We ran GGA-PBEsol on La2Cu5PdAl (Cm) and found that its formation energy per atom is -0.3 eV/atom. We ran GGA-PBEsol on the (010) surface of SrCa5S6 (C2/m) (12.1 Å film) and found that its surface energy σ is 1.0 J/m2. When ordered Sn0.25Si0.25Ge0.5 (Imm2) is calculated with HSE (remark: doubtful: it includes the strain energy of another functional's geometry), the formation energy per atom is 0.1 eV/atom. We ran GGA-PBEsol on a neutral Co-on-B antisite (site 1 of 2) in MgScCo4B4 (P4/mmm) (40-atom cell) and found that its average DOS within approximately ±0.4 eV of the Fermi level is 0.535 states/eV per atom. We ran r²SCAN on a neutral N vacancy (next to 2 Ti and 4 Zr) in Zr2Ti2VN5 (I4mm) (50-atom cell) and found that its average DOS within approximately ±0.4 eV of the Fermi level is 0.439 states/eV per atom. When Sc4Rh3Cu (P4/mmm) is calculated with GGA-PBEsol, the average DOS within approximately ±0.4 eV of the Fermi level is 0.500 states/eV per atom. We ran r²SCAN on V_F (q = 0) (site 1 of 2) in Rb2PdAgF6 (I4/mmm) (cell size N_atoms = 30) and found that its average DOS within approximately ±0.4 eV of the Fermi level is 0.223 states/eV per atom. When Pb substituting for Sn in In3Sn (P4/mmm) (1 in 8) is calculated with r²SCAN, the average DOS within approximately ±0.4 eV of the Fermi level is 0.469 states/eV per atom. We ran GGA-PBEsol on Mg3Y3Zn2Al (P-62m) and found that its formation energy per atom is -0.3 eV/atom. We ran MACE-MPA-0 (machine-learned potential) on ordered Y2Hf0.5Zr0.5As2.5P0.5 (Cm) and found that its bulk modulus K is 92 GPa. When Se_F in Cs2RbGaF6 (Fm-3m) (substituted fraction x = 1/18) is calculated with HSE (remark: doubtful: it includes the strain energy of another functional's geometry), the substitution energy E_sub is 5.7 eV. When Co substituting for Cr in CrN (I4/m) (1 in 12) is calculated with HSE (remark: doubtful: the cells may differ in a second way, such as a distortion that only some of them made, so their differences needn't come from the stated change), the average DOS within approximately ±0.4 eV of the Fermi level is 0.310 states/eV per atom. When P substituting for Se (site 2 of 3) in TaWSSe3 (P-3m1) (1 in 18) is calculated with MS-PBEl, the average DOS within approximately ±0.4 eV of the Fermi level is 0.325 states/eV per atom. When Be2Zr (P6/mmm) is calculated with LDA, the theoretical E_gap is 0.0 eV. We ran optB88-vdW on Pd substituting for V in tetragonal LaVO4 (I41/amd) (1 in 6) and found that its net magnetic moment of the simulation cell (spin only) is 1 μB and its maximum atom-resolved spin moment is 0.379 μB. When TaVO5(100) surface (P4/n) (film 3.4 angstroms in thickness) is calculated with r²SCAN (remark: doubtful: the cell's symmetry or starting geometry may have kept it from a lower structure), the theoretical E_gap is 0.8 eV. We ran r2SCAN+rVV10 on Sn_In in InAsO4 (indium(III) arsenate) (Cmcm) (substituted fraction x = 1/8) and found that its substitution energy E_sub is 1.4 eV. We ran PBEsol+DMFT on P_S (site 5 of 6) in WVS3Te (P3m1) (substituted fraction x = 1/18) and found that its maximum dynamically screened moment of a d shell in the paramagnetic state is 0.663 μB and its instantaneous d-shell moment (maximum over sites) is 1.925 μB. We ran GGA-PBEsol on the (11-20) face of Ti (titanium) (R-3m) (film 7.2 angstroms in thickness) and found that its average DOS within approximately ±0.2 eV of the Fermi level is 1.482 states/eV per atom. When Cs_i (q = 0) in Cs2TiSb2 (Ibam) (cell size N_atoms = 30) is calculated with r²SCAN, the largest host-atom relaxation distance is 2.526 Å. We ran MACE-MPA-0 (machine-learned potential) on ordered Sn0.5Si0.5O2 (F-43m) and found that its volume is 23 Å³ per atom. We ran optB88-vdW on a (110) film of PbO2 (about 9 Å thick, with Se for the outermost O) and found that its E_vac − E_CBM is 5.9 eV. We ran HSE on BaPt2GeBi(100) surface (P2_1/m) (film 4.8 angstroms in thickness) (remark: doubtful: it includes the strain energy of another functional's geometry) and found that its surface energy σ is 0.6 J/m2. We ran HSE12s on the (110) surface of Rh8Pt (I4/mmm) (11.4 Å film) and found that its WF is 5.2 eV.